Computed values

Within r2SCAN on r2SCAN+rVV10 geometries, a surface Al atom (bonded to 2 F and 2 O; 2.4 Å below the surface's top heavy atom) of am-Al2O3 with a surface F concentration of 7.2 at./nm² (remark: one small patch, and a learned potential made the glass; the surface is metastable, as it has a lower form) is found to have a Bader charge of Al (ground state) of 2.50 e and a Bader charge of Al (with the core hole, counting its charge) of 3.01 e.